{"formula": "Si", "sg": "Fd-3m", "case": "Bi on Si's site at the coherent twin boundary on (111), charge 0, with its carrier, as in a heavily doped crystal", "xc": "PBEsol on rescaled r2SCAN geometries (VASP)", "remark": "not checked against measurements", "E_seg at the site nearest the fault plane, negative for binding [eV]": -0.052, "ΔE_seg at the r2SCAN-preferred site near the fault (not the lowest-energy site in the present method), negative if bound [eV]": -0.045}
{"formula": "Al-terminated NiAl(100) with one Al atom in the surface plane replaced by W", "xc": "rev-vdW-DF2", "remark": "this method missed its lab check on pure metals", "energy of the impurity at this site relative to the same kind of site 5.7 Å deep (negative means more stable here) [eV]": 0.22}